In₂O₃ glass, one H2 molecule by r2SCAN on r2SCAN+rVV10 geometries (remark: not checked against measurements; a learned potential made the glass; for the intact gas, which may also react with the glass) => solution energy at the lowest site (from the free gas, negative if bound, median over 5 cells) 0.48 eV
oxygen vacancy near the SiO₂/Si(001) interface, layer: amorphous SiO₂, distance from interface 2: 3.1 Å, bonded atoms: 2 Si by HSE06 (remark: one site in one model; the carrier is trapped on other atoms nearby; its rebonding leaves an atom further out short of a bond; the defect moves or rebonds away from this site; this method missed its lab check) => isotropic Si-29 hyperfine coupling of the atom with the most spin (charge state +1) -251.4 MHz
nitrogen on the oxygen site near the interface of a-HfO₂ on a-In₃GaZn₂O₈, z = 0.5 Å into a-In₃GaZn₂O₈ (z = 0 at interface 1), bonding neighbors: 1 Ga, 1 Hf, 1 Zn by HISS (remark: one site in one model; a metastable level in HSE06; includes a wider rearrangement of the stack; not converged with the cell's size; its depth differs with its charge; the same calculation in HSE06 missed its lab check) => transition level above valence band of amorphous In3GaZn2O8 (+4/+3) 1.89 eV
gallium(III) nitride, Cd-F pair (Cd_Ga–Fᵢ), lowest-energy configuration for each charge state by r2SCAN (remark: not checked against measurements) => lowest principal value of the elastic dipole (positive if it expands the crystal) (charge -1, Fermi level at the valence band top) 17.6 eV, middle principal value of the elastic dipole (positive if it expands the crystal) (charge -1, Fermi level at the valence band top) 19.1 eV, highest principal value of the elastic dipole (positive if it expands the crystal) (charge -1, Fermi level at the valence band top) 22.5 eV
CH3C(CH3)CH3 adsorbed on Al-terminated NiAl(100) by rev-vdW-DF2 => net Bader charge on the adsorbate -0.79 e, work function change on adsorption (one adsorbate per 1.0 nm²) -0.18 eV, highest harmonic wavenumber of the adsorbate 2955 cm-1
cubic niobium monocarbide in #225, vacancy-mediated K diffusion, on the Nb sublattice, in a pair with one Nb vacancy by RPBE on r2SCAN geometries (remark: not checked against measurements; the ideal crystal is unstable in this method; an upper bound; activation energies built on it missed their lab check) => migration barrier (in all three dimensions) 4.29 eV, top of the highest hop in which the guest moves (above the lowest guest-vacancy pair) 3.18 eV
MoO₂I(ads) → MoO₂(ads) + I(ads) on tetragonal MoSi₂(110) (Mo/Si termination) by rev-vdW-DF2 (remark: the saddle has no imaginary mode on a rigid slab) => Mo-I distance in the transition state (breaking bond) 5.87 Å, net Bader charge on the adsorbate in the transition state -1.39 e, zero-point correction to the forward barrier 0.00 eV
amorphous oxide of In and Zn in the atomic ratio 2:1, O atom (bonded to 3 In and 1 Zn; 2.52 Å from the defect) at an O vacancy (charge +2; the missing O was bonded to 2 In and 1 Zn; nearest metals In at 2.1 Å, Zn at 2.4 Å, In at 3.0 Å, Zn at 3.0 Å and In at 3.2 Å) by r2SCAN (remark: not checked against measurements; a learned potential made the glass; includes a lasting rearrangement of the glass; without the cell's charged background, about 0.2 eV higher per unit of positive charge; with the core hole its sign may differ) => initial-state O 1s binding-energy shift (relative to its element's mean in the defect-free film) 0.52 eV, initial-state O 1s binding-energy shift (relative to the same atom without the defect) 0.61 eV
α-cristobalite SiO₂(101) surface with 4.9 single silanol groups per nm², band of the O-H stretch of weakly hydrogen-bonded OH bonded to Si (the higher in wavenumber of 2 such; 2 modes per cell) at the reacting site before the step O-SiMe3* + Si2Cl6 → O-Si(SiCl3)Cl2* + SiMe3Cl (earlier: SiMe3(NMe2) binds at O-H and loses NMe2 as HNMe2; SiCl3 = trichlorosilyl), cell covering 1.6 square nanometres by rev-vdW-DF2 (remark: not checked against measurements) => infrared intensity (per cell, field normal to the surface) 1.0 km/mol
bare RuAl(110) surface, ordered monolayer of the thiol C2H6S (R-SH → RS* + ½ H2, R = ethyl), 3.99 × 10¹⁴ molecules/cm², 1 per cell by BEEF-vdW on rev-vdW-DF2 geometries (remark: this kind of calculation missed its lab check; r2SCAN+rVV10's magnetism here may be an artefact; such changes were mostly too negative) => change in work function on coating -1.12 eV
S solute at the Σ9(114)[11̄0] STGB in bcc W, one solute per 0.85 nm² of boundary area by RPBE (remark: the same calculation in r2SCAN missed its lab check) => segregation energy from a substitutional site in bulk W (negative if bound) (most stable site) -3.22 eV
fluorinated monoclinic HfO2(001), with 7.6 bridging F per nm², Si atom (in SiH3; bonded to 3 H, and to O of the surface) of reacted trisilylamine (split into H6NSi2 (on Hf) and SiH3 (on O)), coverage 0.95 per nm² by PBEsol ΔSCF on r2SCAN+rVV10 geometries (remark: not checked against measurements; one of several forms of this termination; the surface is metastable, as it has a lower form; other products may be lower) => core-level Si 2p3/2 binding-energy shift (relative to Si bonded to 3 H and N in gaseous SiH3(NSi2H6)) 0.15 eV
HfAl₂O₅ glass, reaction Hf-O + H2 → Hf-H + H-O of one molecule with one Hf-O bond, for one 2 Å bond chosen as representative, with 7 O around the Hf under attack and 1 Al plus 2 Hf around the leaving O, at 103° and 121° to the bond by r2SCAN+rVV10 (remark: this method missed its lab check on reaction energies; a learned potential made the glass; the search is unsure in glasses with a metal; the attacked bond doesn't fully break) => reaction energy (from the free gas and the empty glass, negative if favourable) 1.63 eV
the aqueous cleavage of the Si-N bond of SiF3-NHSiH3 (a cluster model of silicon nitride) by HF2⁻, 1 further explicit water, etchant at 1 mol/L, associative path by B3LYP-D4/C-PCM (remark: this method missed its lab check; with so few waters the barrier may be far off; ωB97M-V's Si-N barriers are far below those from measured etch rates) => Gibbs energy rise at 25 °C (between the two points that set ωB97M-V's barrier) 32.5 kJ/mol
amorphous phase of In-Ga-Zn-O with 5:1:3 cation stoichiometry, O atom (bonded to 2 In and 2 Zn; 3.04 Å from the defect) at interstitial H (charge +1; as a hydroxyl; nearest metals In at 2.6 Å, In at 2.6 Å, In at 2.7 Å, In at 2.7 Å and In at 2.8 Å) by LAK on r2SCAN geometries (remark: such values missed their lab check; a learned potential made the glass) => quadrupole coupling C_Q of ¹⁷O 2.98 MHz
amorphous La2Si2O7, reaction La-O + H2S → La-SH + H-O of one molecule with one La-O bond, at one 2.51 Å bond picked as typical, with the attacked La bonded to 8 O, and the leaving O to 1 Si and 3 La at angles of 103°, 106° and 118° to the bond by r2SCAN+rVV10 (remark: a learned potential made the glass; other bonds change too; the molecule splits at another bond first; the attacked bond doesn't fully break; counted from a lower form of the glass) => zero-point correction to the reaction energy (from the free gas and the empty glass) 0.16 eV